Simulation summary

Formula & Space group & System & Theory & Remark & Result \\
\hline
HfSi$_{2}$ & C2/c & Ag incorporated on the Hf sublattice, 1-in-10 replacement & r2SCAN & - & density of states within about 0.4 eV of the Fermi level 0.212 states/eV per atom \\
Ba$_{3}$SnN & P6$_{3}$/mmc & neutral vacancy on the Sn sublattice, 30-atom cell, μ$_{i}$ = μ$_{i}$(pure element) & r2SCAN & - & formation energy 0.87 eV \\
α-Nb$_{3}$Br$_{8}$ & - & 2D form, number of layers: 1 & rVV10 & - & cleavage energy 0.34 J/m2 \\
uraninite (UO$_{2}$) & - & - & PBEsol+U+SOC & doubtful & density of states within about 0.4 eV of the Fermi level 1.054 states/eV per atom \\
LiNbO$_{2}$ & P6$_{3}$/mmc & Si incorporated on the O sublattice, 1-in-16 replacement & GW (G₀W₀@HSE06) & - & calculated widest gap near the Fermi level 1.239 eV; calculated gap between filled and empty levels 0.699 eV \\
Ga$_{3}$BP$_{4}$ & P$\bar{4}$m2 & - & DD-r²SCANH & - & calculated widest gap near the Fermi level 1.428 eV; calculated gap between filled and empty levels 1.428 eV \\
Mn$_{3}$Ni$_{2}$(001) slab & P4/mmm & film thickness 7.6 Å & AM05 & - & density of states within about 0.2 eV of the Fermi level 1.602 states/eV per atom; spin polarisation near the Fermi level -0.38 %; largest spin moment on one atom 3.089 μB \\
Ta2W & I4/mmm & (001) surface, 19.5 Å film & r2SCAN & - & density of states within about 0.2 eV of the Fermi level 0.792 states/eV per atom \\
Au$_{3}$Ag$_{7}$In$_{2}$ & P3m1 & - & r²SCAN+SOC & - & density of states within about 0.4 eV of the Fermi level 0.310 states/eV per atom \\
Ca$_{3}$CuN$_{2}$O(110) slab & P4/mmm & film thickness 4.9 Å & r2SCAN & - & surface energy 0.75 J/m2 \\
B20 RuGe & P2$_{1}$3 & Ir incorporated on the Ru sublattice, 1-in-16 replacement & vdW-DF3-opt1 & - & substitution energy 0.22 eV \\
CoGa$_{2}$ & P4/mmm & - & r2SCAN & - & volume 14.6 Å³/atom \\
MnVSe$_{3}$ & Pm & - & r²SCAN+rVV10 & - & largest spin moment on one atom 3.796 μB \\
SrPdAg$_{4}$ & F$\bar{4}$3m & neutral vacancy on the Sr sublattice, 24-atom cell, μ$_{i}$ = μ$_{i}$(pure element) & PBEsol & - & formation energy 3.30 eV \\
ZrPtSe$_{2}$Te$_{2}$ & P$\bar{3}$m1 & neutral vacancy on the Se sublattice, 24-atom cell, μ$_{i}$ = μ$_{i}$(pure element) & rev-vdW-DF2 & - & formation energy 3.59 eV \\
TiGa$_{2}$(001) slab & I4$_{1}$/amd & film thickness 18.1 Å & HSE06 & - & density of states within about 0.2 eV of the Fermi level 0.278 states/eV per atom \\
Mg$_{2}$Ru$_{2}$Sn & P4/mbm & - & MACE-MPA-0 (machine-learned potential) & - & bulk modulus 99 GPa \\
La2Ni3RhGe4 & C222 & - & r²SCAN+SOC & - & density of states within about 0.4 eV of the Fermi level 0.584 states/eV per atom \\
Ag$_{3}$PSe$_{4}$ & Pmn2$_{1}$ & - & SCAN & - & calculated band gap 0.79 eV \\
TiNb$_{2}$Mo$_{4}$Al(10$\bar{1}$0) slab & R$\bar{3}$m & film thickness 6.5 Å & SCAN+rVV10 & - & work function 4.08 eV \\
Ti$_{5}$Al$_{2}$C$_{3}$ MAX phase & - & Si incorporated on the Al sublattice, 1-in-8 replacement & r2SCAN & - & density of states within about 0.4 eV of the Fermi level 0.317 states/eV per atom \\
C15 TiCr$_{2}$ & - & Ag incorporated on the Ti sublattice, 1-in-8 replacement & MACE-MPA-0 (machine-learned potential) & - & substitution energy 1.56 eV \\
BaCuSbTe$_{3}$ & P2$_{1}$/m & - & SevenNet-0 (machine-learned potential) & - & volume 33.8 Å³/atom \\
Pt$_{3}$NiCuAl$_{3}$ & R3 & neutral Pt-on-Ni antisite defect, 32-atom supercell & HISS & - & density of states within about 0.4 eV of the Fermi level 0.316 states/eV per atom \\
SnGe$_{2}$Si$_{3}$N$_{8}$ & R$\bar{3}$m & O incorporated on the N sublattice (next to 1 Ge and 3 Si), 1-in-16 replacement & r2SCAN & - & lattice constant a 5.690 Å; lattice constant c 14.67 Å; change in volume per atom 2.135 % \\
Hg$_{2}$Zn$_{2}$Se$_{3}$Te & P$\bar{4}$m2 & neutral Zn-on-Se antisite defect (next to 4 Zn), 32-atom supercell & r2SCAN & doubtful: the moment doesn't fit the electron count, so bands are partly filled on this k-mesh & net spin moment of the cell 0.889 μB; largest spin moment on one atom 0.116 μB \\
wolframite-type GaTaO$_{4}$ & - & - & SCAN+rVV10 & - & calculated smallest direct gap 4.230 eV \\
Cs$_{2}$GeBr$_{6}$(110) slab & Fm$\bar{3}$m & film thickness 3.8 Å & PBEsol+D3 & doubtful: it includes the strain energy of another functional's geometry & surface energy 0.24 J/m2 \\
Ag$_{2}$SiAs$_{2}$(110) slab & I$\bar{4}$2d & film thickness 9.6 Å & HSE06 & - & electron affinity 3.82 eV \\
Ba$_{2}$HgO$_{2}$Br$_{2}$ & C2/m & Te incorporated on the Br sublattice, 1-in-8 replacement & r2SCAN & - & substitution energy 2.95 eV \\
CrPtNi$_{3}$(100) slab & C2/m & film thickness 12.7 Å & HISS & doubtful: it includes the strain energy of another functional's geometry & surface energy 2.02 J/m2 \\
Hf$_{3}$Cu$_{2}$Zn$_{3}$ & P$\bar{6}$2m & Ag incorporated on the Cu sublattice, 1-in-6 replacement & HSE06 & doubtful: it includes the strain energy of another functional's geometry & substitution energy 0.68 eV \\